Computed values

* alpha-AlF$_{3}$ (01$\bar{1}$2), 5-fold coordinated site, reaction Al* + F* + HCOOH(g) → Al(HCOO)* + HF(g) at a top Al atom (originally bonded to 5 F), 1.92 nm² cell: r2SCAN+rVV10 (remark: not checked against measurements) reaction energy of the ligand's uptake -1.12 eV
* Ir [Fm-3m], Be on Ir's site: RPBE + defect scattering theory (remark: spin-orbit coupling would change it) residual resistivity in the dilute limit 4.01 μΩ cm per at.%
* gaseous InMe(NSi2H6), name: (disilylamido)(methyl)indium: ωB97M-V//ωB97X-D3(BJ) (remark: not checked against measurements) adiabatic electron affinity 2.16 eV
* Hf$_{0.5}$Zr$_{0.5}$O$_{2}$ in the tetragonal P42/nmc structure with La replacing 6.25% of the cations, charge-balanced by vacancies on 1.56% of the O sites, clamped to the polar phase's (111) plane at +1% biaxial strain, in its own lowest orientation, one quasi-random Hf15Zr15La2O63 cell: r2SCAN+rVV10 (remark: the tetragonal cell is distorted, and is tetragonal only on average) mean Bader charge of La 2.15 e, mean Bader charge of Hf 2.73 e, mean Bader charge of Zr 2.69 e, mean Bader charge of O -1.36 e
* rhodium [Fm$\bar{3}$m, No. 225], N$_{i}$ migration: r²SCAN (remark: this method missed its lab check on diffusivities) migration barrier for diffusion in three dimensions (without zero-point energy) 1.23 eV, migration barrier for diffusion in three dimensions (with zero-point energy) 1.23 eV
* Mg-Ti co-doped wurtzite AlN with 16.7% Mg and 16.7% Ti on the cation sites, (0001) film at +3% biaxial strain, one quasi-random Al32Mg8Ti8N48 cell: r2SCAN+rVV10 (remark: this method missed its lab check; functionals disagree widely) electromechanical coupling kt² 34.3 %
* amorphous Si$_{2}$N$_{2}$O (1.7 NH$_{2}$/nm², 3.4 OH/nm², 3.4 NH/nm²), reaction BuSH → SBu* + H* (by S-H scission, opening one of the surface's Si-N bonds; BuSH = butanethiol), 1.18 nm² cell: r2SCAN+rVV10 (remark: one patch of a glass that a learned potential made; the slab has a lower form) Bader charge of the reacting Si atom at the transition state 3.28 e, Bader charge of the reacting N atom at the transition state -1.81 e, Bader charge of the reacting S atom at the transition state -0.60 e, Bader charge of the reacting H atom at the transition state 0.44 e
* dissociative electron attachment to gas-phase SbOBr yielding SbO⁻ + Br: B2GP-PLYP-D3(BJ)//ωB97X-D3(BJ) (remark: not checked against measurements) thermochemical threshold energy at 0 K 1.41 eV
* SiGe (F-43m) at a substitutional P doping level of 8.7×10²⁰ cm⁻³ (Ge-site dopant fraction x = 3.7%), ordered alloy, periodic array of neutral dopants, at the undoped r2SCAN lattice, no spin-orbit coupling: r²SCAN (remark: not checked against measurements) Fermi level above the conduction band edge (undoped host with as many electrons in rigid bands) 0.260 eV, density of states at the Fermi level (undoped host with as many electrons in rigid bands) 5.3e+21 per eV per cm³
* BBB/δ-Ni$_{2}$Si(100) (Ni-terminated, axes b < a < c): rev-vdW-DF2 (remark: this method missed its lab check) formation energy (against BH3(g) and H2(g)) -2.03 eV
* InP (F-43m) with Cd on 1.56% of the In sites (3.1×10²⁰ cm⁻³), periodic array of neutral dopants, at the undoped r2SCAN+rVV10 lattice, no spin-orbit coupling: LAK on r2SCAN geometries (remark: not checked against measurements) dopant scattering potential for holes (rms matrix element times cell volume, between states 0.46 Å⁻¹ apart and 0.16 eV from the band edge) 47 eV Å³
* zincite (zinc oxide), N$_{i}$ center, net spin 2 μB at charge +1 and 1 μB at charge 0: HSE (remark: from an extrapolated curve; such barriers missed their lab check, and real ones can be far lower) Marcus capture barrier (electron capture at charge +1) 0.08 eV, Marcus capture barrier (hole capture at charge 0) 0.15 eV
* a-InGaZnO (In:Ga:Zn = 1:3:6), In atom (bonded to 5 O at 2.05 to 2.19 Å), defect-free, quenched sample 3: r²SCAN (remark: such values missed their lab check, which had only other elements; a learned potential made the glass) quadrupole coupling C_Q of ¹¹⁵In -137 MHz, field-gradient asymmetry η 0.88
* the gas-phase reaction TiCl(NH2)3 → TiCl(NH2)2 + NH2: PBE0-D3(BJ) Ti-N distance to the leaving ligand in the reactant 1.872 Å, total Wiberg-Mayer bond order to the leaving ligand 1.12, relaxed force constant of the bond that breaks 346 N/m, Bader charge on the leaving ligand in the reactant -0.50 e, electronic dissociation energy to unrelaxed fragments 386 kJ/mol
* alpha-quartz silica, Al$_{Si}$ center, in its lowest form at each charge: r²SCAN (remark: not checked against measurements) relaxation volume (charge +1, Fermi level at the valence band top) 9.2 Å³, relaxation volume (charge +1, Fermi level at the conduction band bottom) 24.1 Å³
* bilayer of α-In2Se3-type Ga2S3 (fourfold side down) on α-In2Se3-type Ga2S3 (fourfold side up) with its upper layer shifted 7/12 of the cell's long diagonal from AcBbA AcCbA stacking, sites lettered from the bottom, anions in capitals, AcBbA BaAcB is at 1/3: r2SCAN+rVV10 (remark: not checked against measurements) energy relative to AcBbA BaAcB stacking 9.25 meV per unit cell, interlayer spacing between the facing atomic planes 3.240 Å
* wurtzite AlN [P63mc], Na on Al's site, in its lowest form at each charge: r²SCAN (remark: not checked against measurements) relaxation volume (charge -2, Fermi level at the valence band top) 10.0 Å³, relaxation volume (charge -2, Fermi level at the conduction band bottom) -3.5 Å³, slope of the formation energy with tensile biaxial strain in the (001) plane (charge -2, Fermi level at the valence band top) -446 meV/%, slope of the formation energy with tensile strain under uniaxial stress along [100] (charge -2, Fermi level at the valence band top) -159 meV/%
* CoSi2 [Fm-3m], Mo migration by the vacancy mechanism, on Co's site, paired with a vacancy of Co: r²SCAN (remark: a structure wasn't relaxed in its final electronic state) Bader charge of Mo (at the transition state) 0.20 e, magnetic moment of Mo (at the transition state) 0.02 μB, relaxation volume (at the transition state) 13.1 Å³, shortest Mo-Si distance (at the transition state) 2.39 Å, shortest Mo-Co distance (at the transition state) 2.69 Å
* WCoP [Pnma], r2SCAN structure, axes b < a < c: r2SCAN + Boltzmann transport with a constant mean free path (remark: not checked against measurements) transverse orbital magnetoresistance Δρ/ρ (averaged over three axes, with field times mean free path at 100 T nm) 2.1 %, transverse orbital magnetoresistance Δρ/ρ (averaged over three axes, with field times mean free path at 1000 T nm) 49 %, longitudinal orbital magnetoresistance Δρ/ρ (averaged over three axes, with field times mean free path at 100 T nm) 0.86 %, longitudinal orbital magnetoresistance Δρ/ρ (averaged over three axes, with field times mean free path at 1000 T nm) 16 %
* the reaction O2* → 2 O* on Ru(0001) precovered with 5.9 C2H5 per nm², 1.02 nm² cell: RPBE//rev-vdW-DF2 (remark: an adsorbed state may be short-lived; no saddle was found on the path) energy of the proposed path's top above the adsorbed reactant 0.11 eV
* fluorite calcium fluoride, W$_{Ca}$ center: HSE (remark: spin-orbit coupling matters here, and is left out; less sure for a partly filled d or f shell; the carriers may be the host's own; a charge may not be stable; the host's gap may be too narrow) transition level above valence band (+4/+3) 1.70 eV, transition level below conduction band (+4/+3) 7.74 eV
* beta-silicon nitride [P6$_{3}$/m, No. 176], Sb$_{N}$ center, on the N site with 3 Si neighbours at a mean 1.74 Å, net spin 0 μB at charge -2 and 1 μB at charge -3: HISS (remark: it has rearranged away from the named sites; one charge is never the lowest (negative U); such values missed their lab check) emission width at 0 K (hole capture at charge -3) 0.47 eV
* pair of neutral K and Ca atoms in vacuum, lowest electronic state found, spin-unrestricted: scalar-relativistic LDA (remark: unlike r2SCAN's) net number of unpaired spins (0.25 Å apart) 1, net number of unpaired spins (0.7 Å apart) 1
* Mg-doped wurtzite ZnO with Mg on 16.7% of cation sites, stress-free, one quasi-random Zn40Mg8O48 cell, uniform polarization reversal through the layered hexagonal structure: DFT-LDA spontaneous polarization (half the charge switched along c) 86.7 μC/cm²